We ran transition-state theory on HSE06-D3(BJ)//r²SCAN+rVV10 with a ωB97M-V cluster correction on the etch step (*O)3Si(OH) + HCl(g) → (*O)3SiCl + H2O(g) (HCl replacing OH) on α-quartz SiO2(10-10) with 7.6 vicinal silanols per nm² (computational cell spanning 1.31 nm² in the surface plane) (remark: r2SCAN+rVV10 missed its lab check on barriers) and found that its log10(r/s⁻¹) for barrier crossing per vacant site from the gas at 1 Torr and 25 °C is -17.6, its log10(r/s⁻¹) for barrier crossing per vacant site from the gas at 1 Torr and 250 °C is -9.2, its log10(r/s⁻¹) for barrier crossing per vacant site from the gas at 1 Torr and 600 °C is -4.7, its log₁₀[k(25 °C)/s⁻¹] for reaction from the adsorbed complex is -13.9, its log₁₀[k(250 °C)/s⁻¹] for reaction from the adsorbed complex is -2.8 and its log₁₀[k(600 °C)/s⁻¹] for reaction from the adsorbed complex is 3.1.
When the reaction SnH4(g) → SnH3* + H* (dissociative adsorption; SnH3 goes to the Ge atom and H to the Si atom) at the two atoms of one dimer (bare Si and bare Ge) on Si(001)-(2×1):H surface, apart from the reacting sites (cell cross-section 2.36 nm² parallel to the surface) is calculated with transition-state theory on RPBE//r²SCAN+rVV10 (remark: r2SCAN+rVV10 missed its lab check on barriers), the log10(rate/s⁻¹) per free site from the gas at 1 Torr, 600 °C is 2.2, the log10(rate/s⁻¹) per free site from the gas at 1 Torr, 800 °C is 2.3 and the log10(rate/s⁻¹) per free site from the gas at 1 Torr, 1000 °C is 2.3.
When the etch step (*Si)3Si(OH) + HF(g) → (*Si)3SiF + H2O(g) (HF replacing OH) on Si(111), with one OH on each top Si atom (simulation cell with a 1.15 nm² cross-section parallel to the surface) is calculated with transition-state theory on ωB97M-V//r²SCAN+rVV10 (remark: r2SCAN+rVV10 missed its lab check on barriers), the log10(rate/s⁻¹) per free site, from the gas at 1 Torr and 250 °C is 0.3, the log10(rate/s⁻¹) per free site, from the gas at 1 Torr and 600 °C is 0.9, the log10 of the rate coefficient in s⁻¹ for crossing the activation barrier from the adsorbed state, 25 °C is -1.1, the log10 of the rate coefficient in s⁻¹ for crossing the activation barrier from the adsorbed state, 250 °C is 4.7 and the log10 of the rate coefficient in s⁻¹ for crossing the activation barrier from the adsorbed state, 600 °C is 7.7.